Calculations on cubic BaNiSb (No. 198) with r²SCAN+rVV10 yield a Fermi-level density of states of 0.47 per eV per atom.

Calculations on monoclinic ScZr2Ti3N6 (No. 12) with r2SCAN yield a Fermi-level density of states of 0.36 per eV per atom.

With r2SCAN, we obtain for MnPd4Pt (Cmmm) a Fermi-level density of states of 0.64 per eV per atom.

With r2SCAN, we obtain for Ni3P (P42/n) a Fermi-level density of states of 0.57 per eV per atom.

With r2SCAN, we obtain for orthorhombic Fe3Co5 (No. 38) a Fermi-level density of states of 0.66 per eV per atom.

Calculations on Ba3LaTc2O9 (P63/mmc) with r2SCAN yield a Fermi-level density of states of 0.44 per eV per atom.

Calculations on orthorhombic Ca2Ir3In9 (No. 63) with r2SCAN yield a Fermi-level density of states of 0.39 per eV per atom.

Calculations on tetragonal Hf2TaAu (No. 123) with r2SCAN yield a Fermi-level density of states of 0.81 per eV per atom.